First-principles data

[PBEsol] Fe3Al in Fm-3m, +0.75% uniaxial strain along [110]: crystal density = 7.098 g/cm^3, average nearest-neighbour interatomic distance = 2.450 Å, shortest Al nearest-neighbour distance = 2.450 Å, longest Al–neighbour distance in the first coordination sphere = 2.458 Å, mean transverse normal strain = -0.229 %; vs measured: unstrained Fe3Al (DO3, Fm-3m): density = 6720 kg/m³, or 6.72 g/cm³ (nominal Fe3Al, alloy listed with about 2.5 wt% Cr and 1 wt% Nb)
[r2SCAN] C4Mo2SiTi in P3m1: crystal density = 5.376 g/cm^3, average nearest-neighbour interatomic distance = 1.949 Å, a = 3.210 Å, c = 10.93 Å, mean Mo-site bond distance (CN = 4) = 2.024 Å
[HSE06] Al3N7Y4 in R3m: crystal density = 5.378 g/cm^3, average nearest-neighbour interatomic distance = 2.252 Å, a = 3.230 Å, c = 54.81 Å, mean Y-site bond distance (CN = 6) = 2.358 Å
[r2SCAN] NiMo in Pm-3m: crystal density = 9.764 g/cm^3, average nearest-neighbour interatomic distance = 2.575 Å, a = 2.974 Å, mean Mo-site bond distance (CN = 8) = 2.575 Å